Co3Ni2Si10 (space group #12), +2% uniaxial strain along [010]; GFN1-xTB (tight binding); energy relative to the unstrained cell: 2.023 meV/atom; uniaxial stress, positive in tension: 2.143 GPa
monoclinic NaOH, +1% biaxial strain in the (001) plane; PBEsol; energy relative to the unstrained cell: 0.470 meV/atom; mean in-plane stress, positive in tension: 1.004 GPa